Calculated properties

MN15 gives Mg₃SnSTeSe₂ (space group Cm) (remark: doubtful: it includes the strain energy of another functional's geometry) a mixing energy relative to Mg₃SnSSe₃ and Mg₃SnSTe₃ in the Cm structure of 13.09 meV/atom.